DFT results

We ran DFT-r2SCAN on the (10-10) surface of Nb3VSe6 [P6322] (ending in Nb2VSe4 over Nb2VSe4) and found that its vacuum work function is 4.40 eV. When the (0001) facet of cobalt germanide (Co₃Ge₂) [R3̄m, #166] (top layer 3 Co, then Ge) is calculated with DFT-r2SCAN, the vacuum work function is 4.76 eV. We ran DFT-r2SCAN on the (011) facet of Ta-W compound Ta₃W [Immm, #71] (top layer a half layer of Ta, then Ta and W) and found that its vacuum work function is 3.91 eV. We ran r²SCAN+rVV10 on Cr₄GeTe₈ (100) [F4̄3m, #216] (top layer 2 Te, then Cr₂Te₂) and found that its vacuum work function is 4.97 eV. We ran DFT-r2SCAN on the (211) facet of Fe-Pt compound Fe₇Pt [Im3̄m, #229] (top layer Fe₃Pt, then 4 Fe) and found that its vacuum work function is 4.25 eV. We ran DFT-r2SCAN on the (001) facet of Ca-Cu-Sn compound CaCuSn₃ [Cmmm, #65] (top layer CaSn, then CuSn₂) and found that its vacuum work function is 3.09 eV. When the (101̄1) facet of zirconium gallium carbide (Zr₅Ga₂C₃) [R3̄m, #166] (top layer Zr, then C, Ga, Zr and Zr) is calculated with DFT-r2SCAN, the vacuum work function is 3.21 eV. When Ni₂LaB₂C (101) [I4/mmm, #139] (top layer a half layer of La, then Ni) is calculated with DFT-r2SCAN, the vacuum work function is 2.14 eV.